Computed values

GGA-PBEsol predicts that BaMg2Zn2 (space group Cmmm) has a formation energy of -0.1 eV per atom.
HSE06 hybrid DFT predicts that Zr8CuRuRh2 (space group I4/mmm) has a formation energy of -0.5 eV per atom.
GGA-PBEsol gives Cr2Ni3AuPd2 (space group Fmmm) a formation energy of 0.1 eV per atom.
r2SCAN meta-GGA predicts that Sn5Pb4Si (space group R3m) has a formation energy of 0.2 eV per atom.
DFT-LDA gives Ag4LaY (space group F-43m) a formation energy of -0.2 eV per atom.
rVV10 predicts that trigonal NbHf2Te6 (space group P-31m, #162) has a formation energy of -0.6 eV per atom.
rSCAN gives monoclinic Ga2AlAg3Se6 (space group C2, #5) (remark: doubtful: it includes the strain energy of another functional's geometry) a formation energy of -0.6 eV per atom.
SevenNet-0 (machine-learned potential) predicts that hexagonal MgTi3Zr3Se2 (space group P-62m, #189) has a formation energy of -0.5 eV per atom.